## 6H-SiC (P63mc), (20-23) surface
r2SCAN results
remark: may be polar
E$_{surf}$: 3.57 J m⁻²
experimental value: SiC (hexagonal, P63mc): mean surface energy = 3 J/m²

## CaSb2Te4 (R-3m)
r²SCAN+rVV10 results
work function difference ΔΦ between the two faces of a free-standing layer: 0.00 eV

## KNa$_3$WO$_5$ (C2/m)
r²SCAN+rVV10 results
modulus of elasticity in shear: 26 GPa
Young's modulus (Y): 68 GPa

## AlSiTe (R-3m)
the study of doping limits (r²SCAN+rVV10, against HSE06's band edges) results
n-type doping limit below the CBM: 0.385 eV
p-type Fermi-level pinning energy above the valence-band maximum: -0.63 eV

## Ag$_2$HgSnTeS$_3$ (Cm), interstitial F
r²SCAN+rVV10, against HSE06's band edges results
donor energy level below the bottom of the conduction band: 0.55 eV
acceptor CTL w.r.t. VBM: 0.11 eV
depth ΔE of the deepest defect level from the closer of E$_c$ and E$_v$: 0.11 eV

## V$_9$Fe$_3$Ga$_4$ (Pm), dilute solid solution of titanium
r2SCAN results
ΔH$_{sol}$(Ti): -0.39 eV
solution enthalpy ΔH$_{sol}$ of Ti at the solid solubility limit: 0.36 eV
Ti impurity relaxation volume Ω$_{rel}$: 3.2 Å3

## HfZr3O8 (P-1)
r2SCAN results
theoretical smallest valence-to-conduction band separation at the same k-point: 4.28 eV

## Cs$_3$Te$_2$S (P$\bar{6}$2m)
r²SCAN+rVV10 results
modulus of elasticity in shear: 5 GPa
Young's modulus (Y): 14 GPa

## La2Pd2O7 (Fd-3m)
r²SCAN+rVV10 results
density ρ: 6.96 g cm⁻³
decomposition energy (negative if stable): -34 meV atom⁻¹
cohesive energy of the solid: 5.46 eV atom⁻¹

## CaV$_3$O$_6$ (P4$_2$/nmc)
r²SCAN+U results
magnetic moment: 0.50 μ_B/atom

## Sc$_6$Cu$_2$In (Immm)
r2SCAN results
average formation energy E$_f$ for a vacancy set: 1.04 eV

## CaGa2Te4 (I422)
HSE06 results
theoretical VBM–CBM gap: 0.75 eV

## CaAg$_2$S$_2$ (P$\bar{3}$m1)
PBEsol-1/2 results
difference between the minimum direct gap and the fundamental gap in PBEsol-1/2: 0.04 eV

## W11MoO36 (P1)
r²SCAN+rVV10 results
magnetic moment: 0.00 μ_B/atom

## TlY$_{17}$Ir$_6$O$_{36}$ (P1)
r2SCAN results
cell volume per atom: 13.8 Å³ per atom

## La$_2$NiBi$_4$ (P$\bar{4}$m2)
r2SCAN results
remark: with most of the surface rearranged
Wulff shape elongation: 1.07
Wulff shape flatness: 1
dominant facet family's share of the equilibrium crystal shape (ECS) area: 57 %
surface energy weighted by Wulff facet area fractions: 0.64 J m⁻²
nanoparticle formation energy (size 5 nm): -0.584 eV atom⁻¹
degree of sphericity of the equilibrium crystal habit: 0.92